rev-vdW-DF2 gives O loss from WOCl4* to form WCl4* and O* on the Si-terminated (112) facet of tetragonal-phase WSi2 already carrying 14.5 Si adatoms per nm² (1.24 nm² of surface per periodic cell) (remark: the barrier may be too high, as the path starts above the reactants' lowest state; the saddle has no imaginary mode on a rigid slab; the search may have missed a lower arrangement of the layer; further bonds break past the saddle) a tungsten-oxygen distance in the activated complex (bond being broken) of 2.88 Å, a transition-state net Bader charge of the adsorbate of -2.54 e and a zero-point energy correction to the forward activation energy of -0.02 eV.